DFT (r2SCAN) run on WMnB (Fmmm), (111) surface finished: γ_surf = 2.62 J m⁻²
vdW-DF3-opt2 run on TlSbSeS (#11) finished: total magnetic moment per atom = 0.00 μB per atom
r2SCAN+rVV10 run on WAsO₄ (#4) finished: total magnetic moment per atom = 0.00 μB per atom
DFT (r2SCAN) run on TiW2Ni (Pmm2) finished: mean atomic volume = 14.8 A^3/atom
r2SCAN+U+rVV10 run on VSiF₇ (#71) finished: mean atomic volume = 15.3 A^3/atom
r2SCAN+U run on GaGeNbO₆ (#150), spin-unpolarized finished: crystal density = 6.00 g/cm³
DFT (r2SCAN) run on Fe₆Pd (#129) (remark: the magnetic order is undecided) finished: largest atom-resolved magnetic moment = 3.15 μB, μ_0M_s = 0.00 T, magnitude of the spin polarization at the Fermi level = 0.00 %, ferromagnetic stabilization energy relative to the lowest competing magnetic order = -1 meV per magnetic atom
r2SCAN+rVV10 run on Na₂TeI₆ (#149) finished: K_0 = 8 GPa
r2SCAN, by a search for non-collinear orders run on hexagonal Mn3Ge (P63/mmc) finished: net magnetisation with non-collinear spins allowed = 0.00 μB per formula unit
r2SCAN+U+rVV10 run on Bi₂FePdO₆ (#1) finished: total magnetic moment per atom = 0.00 μB per atom
r2SCAN+rVV10 run on MgCr₂ZrTe₅ (#12) finished: total magnetic moment per atom = 0.73 μB per atom
DFT (r2SCAN) run on Hg₃IrO₆ (#15) finished: G-modulus = 22 GPa, E-modulus = 58 GPa
r2SCAN+U run on CuMn₂O₃ (#12) finished: E_f = -1.64 eV/atom
r2SCAN+rVV10 run on GeRuTeO₇ (#14) finished: total magnetic moment per atom = 0.00 μB per atom
r2SCAN+rVV10 run on Sn2IrO6 (P42/mnm) (remark: the magnetic order is undecided) finished: largest atom-resolved magnetic moment = 0.47 μB, μ_0M_s = 0.00 T, ferromagnetic stabilization energy relative to the lowest competing magnetic order = -1 meV per magnetic atom
DFT-PBEsol run on Co2P (Pnma) finished: E_f = -0.63 eV/atom; vs experiment: formation enthalpy = -44.8 kcal/mol (298 K)
DFT (r2SCAN) run on Y2MnCo2Si5 (C2/c) finished: G-modulus = 94 GPa, E-modulus = 230 GPa
hybrid DFT (HSE06) run on MgHgZn₂S₄ (#82) finished: computed band gap = 2.60 eV
DFT (r2SCAN) run on SrCaRu4As4 (Cmmm) finished: total magnetic moment per atom = 0.00 μB per atom
r2SCAN+rVV10 run on CrSn₃P₄ (#123) finished: largest atom-resolved magnetic moment = 3.27 μB, μ_0M_s = 0.00 T, magnitude of the spin polarization at the Fermi level = 0.00 %, ferromagnetic stabilization energy relative to the lowest competing magnetic order = -17 meV per magnetic atom
DFT (r2SCAN) run on MgHf₃Mo (#129) finished: total magnetic moment per atom = 0.00 μB per atom
r2SCAN+rVV10 run on Sb2SiS5 (P21/c) finished: mean atomic volume = 25.7 A^3/atom
r2SCAN+rVV10 run on Ba₂MgSe₄ (010) (#21) finished: work function Φ = 3.84 eV
DFT (r2SCAN) run on CuSi₂N₃ (#44) finished: E_f = -0.85 eV/atom
rev-vdW-DF2 run on (CH₃Cl)₂(Cl₂) (#2) finished: mean atomic volume = 15.0 A^3/atom
r2SCAN+U run on VOF (vanadium(III) oxyfluoride) (#62) (remark: the magnetic order is undecided) finished: largest atom-resolved magnetic moment = 1.59 μB, μ_0M_s = 0.78 T, ferromagnetic stabilization energy relative to the lowest competing magnetic order = 0.1 meV per magnetic atom
r2SCAN+rVV10 run on P₃O₆F₃ (#160) finished: total magnetic moment per atom = 0.00 μB per atom
r2SCAN+rVV10 run on RuWO5 (P21/c) finished: mean atomic volume = 11.0 A^3/atom
DFT (r2SCAN) run on MgGeO3 (C2221) finished: crystal density = 3.46 g/cm³, formation energy ΔE_cp relative to the most competing phases = 135 meV per atom, atomization energy per atom = 5.04 eV/atom; vs experiment: MgGeO3 (ilmenite, R-3): density = 4.97 g/cm³
DFT (r2SCAN) run on Rb₆Ti₇Te₁₄ (#146) finished: K_0 = 30 GPa
DFT (r2SCAN) run on SrSc₂TiS₆ (#19) finished: mean atomic volume = 21.8 A^3/atom
hybrid DFT (HSE06) run on CsSrI₃ (cesium strontium iodide) (#62) finished: computed smallest valence-to-conduction band separation at the same k-point = 5.09 eV